C11b AlCr$_{2}$ in #139, +2% uniaxial strain along [100]; r2SCAN+rVV10; near-Fermi-level density of states (DOS, window half-width ≈ 0.2 eV): 0.789 states/eV per atom; ⟨v$_{F}$⟩: 2.960 10⁵ m/s; energy relative to the unstrained structure: 4.634 meV/atom; stress along the uniaxial loading direction (positive for tension): 5.845 GPa
VS3 in Cmcm; PBEsol+DMFT (remark: not the ground state); max. long-lived d moment (PM state): 0.576 Bohr magnetons; maximum instantaneous local moment of a d shell: 1.855 Bohr magnetons; quasiparticle mass enhancement: 1.730
Al$_{3}$Ni$_{2}$Co$_{3}$Ti$_{2}$ in #99, at 6 GPa; DFT (r2SCAN) (remark: doubtful: the cells may be in different spin or electronic states, so their differences needn't come from the stated change); net magnetization: 0.15 μB/atom
TbMg$_{4}$La$_{3}$ in #123; DFT (PBEsol); net magnetization: 0.74 μB/atom
MnTi$_{6}$Sb$_{2}$ in #189; DFT (PBEsol); calculated band gap E$_{g}$: 0.00 eV
CoTi$_{3}$Hf$_{3}$Sb$_{2}$ in #189; SG4; c$_{33}$: 195.7 GPa; c$_{44}$: 80.77 GPa; Poisson's ratio (Hill): 0.275; longitudinal sound velocity v$_{l}$ (polycrystalline): 4.831 km/s; S-wave velocity of the polycrystalline material: 2.692 km/s; Θ$_{D}$ (elastic): 337.1 K
Nb$_{3}$Se$_{2}$ in #139; rev-vdW-DF2; near-Fermi-level density of states (DOS, window half-width ≈ 0.2 eV): 0.426 states/eV per atom
SiC in #156; WC; calculated band gap E$_{g}$: 1.67 eV [observed: SiC (phase not stated): band gap = 2.3 eV (298 K, one of two polymorphs)]
delafossite CuYO$_{2}$ in #166, +3% biaxial strain in the (0001) plane; DFT (PBEsol); average volume per atom: 15.6 Å^3/atom
InScY$_{2}$Na$_{4}$S$_{8}$ in #12; MACE-MPA-0 (machine-learned potential); bulk modulus B$_{0}$: 44 GPa
OsMoKO$_{6}$ in #149; DFT (PBEsol) (remark: doubtful: two programs disagree under PBEsol); max. atomic spin moment m$_{s}$: 0.858 Bohr magnetons
Cr5Ge in Cmmm; DFT (r2SCAN); E$_{form}$: 0.19 eV/atom
UH2O4 in Cmce, +3% biaxial strain in the (100) plane; DFT (r2SCAN); total (electronic + ionic) dielectric constant: 9.3
Mo$_{2}$TaZrS$_{8}$ in #25, +2% biaxial strain in the (010) plane; r2SCAN+rVV10; largest Zr–ligand distance in the first coordination shell: 2.612 Å; lattice strain Δd/d$_{0}$ of the (010) planes: -0.849 %
AlFe$_{2}$Hf in #225; HISS; calculated band gap E$_{g}$: 0.00 eV
BiInNa$_{2}$Cl$_{6}$ in #146; DFT (r2SCAN); average volume per atom: 28.8 Å^3/atom
C10H10Cl4N2Pt in C2/m, at 1.5 GPa; r2SCAN+D3(BJ) (remark: without LO-TO splitting); highest-frequency Γ mode without LO–TO splitting: 3259 1/cm
Au2Pb in Fd-3m, -1.5% biaxial strain in the (001) plane; DFT (r2SCAN); lowest zone-centre optic mode frequency (negative when imaginary): -27.02 1/cm
GaAlS$_{3}$ in #25; HSE03; calculated minimum direct energy gap: 2.682 eV
pyrite-type PtN$_{2}$, +0.8% biaxial strain in the (001) plane; HISS; calculated minimum direct energy gap: 3.351 eV
alpha-SeO$_{2}$, at 1.5 GPa; HSE06+D3(BJ); calculated band gap E$_{g}$: 5.06 eV
Ge$_{3}$Sn$_{4}$ in #161; SCAN (remark: doubtful: it includes the strain energy of another functional's geometry); total energy with respect to the P-3m1 structure: 29.79 meV/atom
CoPS in P21/c; mBJ; hole effective mass (harmonic mean over directions): 0.376 m₀; median energy of optical excitations: 3.831 eV
Ti$_{3}$HfC$_{2}$N$_{2}$ in #47, +0.5% biaxial strain in the (001) plane; GFN1-xTB (tight binding); energy relative to the unstrained structure: 0.825 meV/atom; mean in-plane stress σ$_{∥}$ (positive = tensile): 2.010 GPa